Computed values

1. peroxide center from intrinsic hole trapping (q = +2) in low-density amorphous InGaZnO4 at 5.24 g/cc, no more than a few Å from an O site at the VB top that originally had Zn–O bonds of 1.83 and 1.90 Å and one In–O bond of 2.11 Å, Fermi level at E_c, defect-free film taken as zero: r²SCAN (remark: a learned potential made the glass; not checked against measurements, and a related check on crystals missed; one site in one model; the holes would rather be in the valence band) ΔE_f (charge +2) 3.86 eV
2. cyclo-C(CH2CH3)CH2CHCHCHCH_ads at the Ru(10-15) surface: RPBE//rev-vdW-DF2 (remark: the same calculation in rev-vdW-DF2 missed its lab check) formation energy (reference species: CH4(g), H2(g)) 7.62 eV
3. CH3C/Mo(111): r2SCAN+rVV10//rev-vdW-DF2 (remark: the same calculation in rev-vdW-DF2 missed its lab check) formation energy (reference species: CH4(g), H2(g)) 1.23 eV
4. O interstitial in 3:1:1 (In:Ga:Zn) amorphous In-Ga-Zn oxide, site whose relaxed geometry at charge 0 is a peroxide anion, neighbors In at 2.19 and 2.25 Å for one O, Zn at 2.05 Å and In at 2.23 Å for its partner, E_F at the bottom of the conduction band, ½O2 as reference: HSE06 (remark: a learned potential made the glass; not checked against measurements, and a related check on crystals missed; one site in one model; includes a lasting rearrangement of the glass) ΔE_f (charge -2) -0.35 eV
5. CCHCHCCCHO/Rh(211): r2SCAN+rVV10//rev-vdW-DF2 (remark: the same calculation in rev-vdW-DF2 missed its lab check; the slab's lower magnetic state isn't used) formation energy relative to CH4(g), H2O(g) and H2(g) 6.69 eV
6. cyclo-C(CH2CH3)(O)CHCHCHCH_ads at the Ir(111) surface: optB88-vdW//rev-vdW-DF2 (remark: the same calculation in rev-vdW-DF2 missed its lab check) formation energy relative to CH4(g), H2O(g) and H2(g) 5.55 eV
7. SiHCl2 on the mixed silicon/titanium-terminated Ti5Si3 (0001) surface: RPBE//rev-vdW-DF2 (remark: the same calculation in rev-vdW-DF2 missed its lab check; the program warned about an electronic state; some starts fell apart, so it may be short-lived) formation energy relative to HCl(g), SiH4(g) and H2(g) -2.94 eV
8. PH2 adsorbed on Ni/Si-terminated NiSi(111): rev-vdW-DF2 (remark: this method missed its lab check) formation energy (reference species: PH3(g), H2(g)) -1.07 eV
9. interstitial H near the interface of amorphous Al2O3 on bixbyite In2O3(001), 7.3 Å into the bixbyite In2O3 from interface 1, bonded to 1 O at charge +1, bonded to 2 In at charge -1, Fermi level at the VBM of bixbyite In2O3, against H2 molecules: r²SCAN (remark: one site in one model; not checked against measurements) ΔE_f, charge state 0 2.45 eV, ΔE_f, charge state -1 4.07 eV
10. CH3C(CH2)NH/Cu(111): optB88-vdW//rev-vdW-DF2 (remark: the same calculation in rev-vdW-DF2 missed its lab check) formation energy relative to CH4(g), NH3(g) and H2(g) 2.82 eV